Calculated properties

Task: estimate the AMSET (on r2SCAN's bands) result for As3 Ge3 K1 (#62).
Answer: electron drift mobility in the PV cell 115.5 cm²/Vs and hole mobility (μh) of the cell's absorber 37.4 cm²/Vs

Q: What does r²SCAN give for B1 Si2 Ti6 (#189)?
A: The ΔHf is -0.69 eV/atom.